With PBEsol ΔSCF on r²SCAN+rVV10 geometries, we obtain for a C atom (bonded to 3 C and Mg; one of 2 alike) of intact adsorbed Mg(EtCp)2 on (101) surface of α-cristobalite SiO2 with a single-silanol density of 4.9 nm⁻² (coverage 0.61 per nm²) (remark: not checked against measurements) a core-level C 1s binding-energy shift (relative to C bonded to 3 C and Mg in gaseous Mg(EtCp)2) of -0.99 eV.